Formula & Symmetry & System & Theory & Local moment of the impurity atom [μB] & Total magnetization change on defect formation [μB] \\
\hline
Co & Fm-3m & Si on Co's site & RPBE & -0.1 & -3.2 \\
Ni & Fm-3m & Rh on Ni's site & RPBE & 0.6 & 0.2 \\